Computed values

Task: estimate the PET-OMat-S (machine-learned potential) result for Ag2Cd2In2TeSe5 (space group P1) (on the lattice of Ag2Zn2In2TeSe5).
Answer: lowest ω$_{opt}$(Γ) (< 0 if imaginary) 11.80 cm-1

Task: estimate the PET-OMat-S (machine-learned potential) result for ZrWSi (space group Fmmm).
Answer: lowest ω$_{opt}$(Γ) (< 0 if imaginary) 103.2 cm-1

Task: estimate the DFT-PBEsol result for BaAl2PtAu (space group I4mm).
Answer: lowest ω$_{opt}$(Γ) (< 0 if imaginary) 77.21 cm-1, phonon-limited in-plane resistivity ρ$_{ab}$ at room temperature 20.27 μΩ·cm, c-axis resistivity due to electron-phonon scattering at room temperature 61.04 μΩ·cm, e-ph coupling constant 0.682 and electron mean free path at room temperature 4.966 nm

Task: estimate the EAM (force field) result for Cu$_{4}$Au$_{2}$Pt (space group I4/mmm, no. 139) (remark: doubtful: it relaxed to a cell whose proportions differ from the given one's by over 8%).
Answer: lowest ω$_{opt}$(Γ) (< 0 if imaginary) -70.03 cm-1

Q: What does hybrid DFT (HSE06) give for ZnCu$_{3}$Ag$_{2}$ (space group P4/mmm, no. 123)?
A: The lowest ω$_{opt}$(Γ) (< 0 if imaginary) is 72.99 cm-1.

Task: estimate the GFN1-xTB (tight binding) result for B$_{4}$N$_{2}$AsP (space group Pm, no. 6) (at 1.5 GPa).
Answer: lowest ω$_{opt}$(Γ) (< 0 if imaginary) 171.9 cm-1

Q: What does vdW-DF3-opt1 give for silver aluminium telluride (AgAlTe$_{2}$) (space group P4$_{2}$/m, no. 84)?
A: The lowest ω$_{opt}$(Γ) (< 0 if imaginary) is 14.11 cm-1.

Task: estimate the DFT (LDA) result for InGaTe (space group P3m1).
Answer: lowest ω$_{opt}$(Γ) (< 0 if imaginary) 76.00 cm-1

Q: What does DFT-PBEsol give for Nb5Mo3 (space group P4/mmm) (-1% biaxial strain in the (100) plane)?
A: The lowest ω$_{opt}$(Γ) (< 0 if imaginary) is 57.05 cm-1.

Task: estimate the DFT (LDA) result for SnPb$_{2}$Br$_{6}$ (space group R$\bar{3}$m, no. 166).
Answer: lowest ω$_{opt}$(Γ) (< 0 if imaginary) 16.72 cm-1, average high-frequency dielectric constant 5.572 and mean long-wavelength refractive index 2.360

Q: What does hybrid DFT (HSE06) give for Ni$_{2}$AgRu$_{3}$ (space group P3m1, no. 156) (remark: doubtful)?
A: The lowest ω$_{opt}$(Γ) (< 0 if imaginary) is 38.21 cm-1.

Q: What does rVV10 give for GaCl3 (space group R-3) (at 3 GPa)?
A: The lowest ω$_{opt}$(Γ) (< 0 if imaginary) is 84.00 cm-1.

Task: estimate the DFT (r2SCAN) result for Al4NAs3 (space group Amm2).
Answer: lowest ω$_{opt}$(Γ) (< 0 if imaginary) 59.76 cm-1

Q: What does DFT (r2SCAN) give for IrFe$_{4}$ (space group I4/m, no. 87)?
A: The lowest ω$_{opt}$(Γ) (< 0 if imaginary) is 162.4 cm-1.

Q: What does DFT-PBEsol give for TiBa$_{3}$S$_{4}$O (space group R3m, no. 160)?
A: The lowest ω$_{opt}$(Γ) (< 0 if imaginary) is 25.98 cm-1, the average high-frequency dielectric constant is 5.090, the mean long-wavelength refractive index is 2.256 and the n$_{e}$ − n$_{o}$ is -0.192.

Q: What does hybrid DFT (HSE06) give for hexagonal cobalt monosulfide?
A: The lowest ω$_{opt}$(Γ) (< 0 if imaginary) is 141.1 cm-1.

Task: estimate the hybrid DFT (HSE06) result for ScAg2Si2 (space group I4/mmm).
Answer: lowest ω$_{opt}$(Γ) (< 0 if imaginary) 78.80 cm-1

Task: estimate the DFT (r2SCAN) result for AlGa$_{3}$AsSb$_{2}$P (space group Pm, no. 6).
Answer: lowest ω$_{opt}$(Γ) (< 0 if imaginary) 57.47 cm-1

Task: estimate the DFT (r2SCAN) result for La3Y3InGa2Ge3 (space group C2) (+3% biaxial strain in the (001) plane).
Answer: lowest ω$_{opt}$(Γ) (< 0 if imaginary) 63.35 cm-1

Task: estimate the DFT (r2SCAN) result for Co$_{2}$CaGe$_{2}$ (space group I4/mmm, no. 139).
Answer: lowest ω$_{opt}$(Γ) (< 0 if imaginary) 152.9 cm-1

Q: What does DFT (r2SCAN) give for MnCaSi$_{2}$O$_{6}$ (space group R$\bar{3}$, no. 148)?
A: The lowest ω$_{opt}$(Γ) (< 0 if imaginary) is 144.2 cm-1.

Task: estimate the hybrid DFT (HSE06) result for MnP-type platinum monogermanide.
Answer: lowest ω$_{opt}$(Γ) (< 0 if imaginary) 45.97 cm-1

Q: What does DFT (r2SCAN) give for SnGaV$_{4}$C$_{2}$ (space group P$\bar{6}$m2, no. 187)?
A: The lowest ω$_{opt}$(Γ) (< 0 if imaginary) is 85.40 cm-1.

Task: estimate the rev-vdW-DF2 result for Rh$_{2}$AlSc (space group Fm$\bar{3}$m, no. 225) (on the lattice of ScZrRh2).
Answer: lowest ω$_{opt}$(Γ) (< 0 if imaginary) 131.3 cm-1